hybrid DFT (HSE06) gives a neutral V_Br center (14-fold site) in BaHBr2 [#10] (32-atom cell) a calculated widest gap near the Fermi level of 4.162 eV, a calculated gap between filled and empty levels of 1.076 eV, a net spin moment of the cell of 1 μB and a largest spin moment on one atom of 0.040 μB.